Task: estimate the ωB97M-V//ωB97X-D3(BJ) result for gaseous Zn(tBu) (name: (tert-butyl)zinc).
Answer: Zn 4s share of the extra electron's orbital in the relaxed anion 36 %, C 2p share of the extra electron's orbital in the relaxed anion 31 %, H 1s share of the extra electron's orbital in the relaxed anion 8 %, C 2s share of the extra electron's orbital in the relaxed anion 6 %, share of the extra electron's orbital in the relaxed anion that lies outside the free atoms' occupied shells 18 % and root-mean-square radius of the extra electron's orbital in the relaxed anion 2.5 Å